Formula; Method; Remark; Thermochemical threshold energy at 0 K [eV]
dissociative attachment process e + CClI3 → Cl⁻ + CI3 in the gas phase; PBE0-D3(BJ)//ωB97X-D3(BJ); not checked against measurements; -0.81